DFT results

At the DFT-PBEsol level, CaPd₂Ag (space group I4/mmm, no. 139) shows a formation energy of -0.44 eV/atom.
According to the study of adsorption in HSE06+D4 (starting from r²SCAN's structures), the (001) surface of ZrGeO4 (space group I41/a) has a HSE06-D4 adsorption energy of CO of -0.39 eV.
According to DFT-r2SCAN, Y₁₅RuO₁₆(O₂)₈ (space group Cm, no. 8) (remark: the magnetic order is undecided) has a maximum local magnetic moment of 3.13 μ_B, a μ_0M_s of 0.09 T and an E(lowest non-FM order) − E(FM) of 0.0 meV per magnetic atom.
At the DFT-PBEsol level, TiOF (space group P2₁/c, no. 14) shows a V/N of 11.1 A^3/atom.